First-principles data

Calculations on pyrite-type stannic oxide (Pa$\bar{3}$, cubic) with PBE yield a calculated bandgap of 0.55 eV. Measurements on SnO2 (phase not stated) find a band gap of 3.6 eV (macroscopic bulk).
Calculations on aluminium(111) surface (Fm$\bar{3}$m, cubic) (16.2 Å thick film) with MS2 yield a calculated bandgap of 0.00 eV. Experimentally, bulk Al (Fm-3m) has a band gap of 0 eV (a metal, no gap).